Calculated properties

Q: What does DFT-r2SCAN give for an O atom (bonded to 2 In, 1 Ga and 1 Zn at 1.89 to 2.36 Å) in amorphous InGaZnO4 (defect-free, quenched sample 1) (remark: such values missed their lab check; a learned potential made the glass)?
A: The ¹⁷O NMR quadrupolar coupling parameter C_Q is 1.53 MHz and the electric field gradient asymmetry parameter is 0.62.

Task: estimate the HSE06 on r2SCAN geometries result for an O atom (neighbours Ga at 1.88 Å (which has 4 O), In at 2.20 Å (5 O), In at 2.25 Å (6 O), In at 2.33 Å (5 O); 2.71 Å from the defect) at an O vacancy holding one H (charge +1; as H on metal; the missing O was bonded to 3 In; nearest metals In at 2.0 Å, In at 2.0 Å, In at 2.2 Å, Ga at 3.5 Å and Zn at 3.7 Å) in a-InGaZnO (In:Ga:Zn = 3:1:2) (remark: such values missed their lab check; a learned potential made the glass).
Answer: ¹⁷O NMR quadrupolar coupling parameter C_Q -2.58 MHz and electric field gradient asymmetry parameter 0.81

Q: What does LAK on r2SCAN geometries give for an O atom (bonded to 3 Ga; 3.35 Å from the defect) at an O vacancy holding two H (charge +2; as one H on metal and a hydroxyl; the missing O was bonded to 4 Ga; nearest metals Ga at 1.8 Å, Ga at 2.1 Å, Ga at 2.2 Å, Ga at 2.4 Å and Ga at 3.3 Å) in a-Ga₂O₃ (remark: such values missed their lab check; a learned potential made the glass)?
A: The ¹⁷O NMR quadrupolar coupling parameter C_Q is 6.23 MHz.

Q: What does r2SCAN with semicore states give for an O atom (bonded to 1 Ga and 3 Zn at 1.86 to 2.09 Å) in a-InGaZnO (In:Ga:Zn = 1:1:4) (no defects, quench #1) (remark: such values missed their lab check; a learned potential made the glass)?
A: The ¹⁷O NMR quadrupolar coupling parameter C_Q is 2.16 MHz.